With r²SCAN+rVV10, we obtain for Br6K3Sc [P21/c, No. 14] a net moment of 0.00 μB per atom. Calculations on Mn8Sb3Si3 [Fmm2, No. 42] with DFT (r2SCAN) yield a shear modulus of 40 GPa and a Young's modulus of 95 GPa.